Calculated properties

Task: estimate the BEEF-vdW result for a free-standing 2D crystal of 1T-PdSe$_2$ (P$\bar{3}$m1) (3-layer-thick film).
Answer: density of states N(E) averaged over approximately E$_F$ ± 0.2 eV 0.431 states/eV per atom